AuZn4 in I4/mmm by HSE06 => volume 16 Å3/atom
Mo2C (molybdenum carbide) in P-3m1 by SG4 => volume 12 Å3/atom
LiH2PO3S in Cm by MS0 => volume 12 Å3/atom
intermetallic EuMg2Au in Cmcm by PBEsol => softest optical mode frequency at q = 0 (negative if unstable) 51.90 cm-1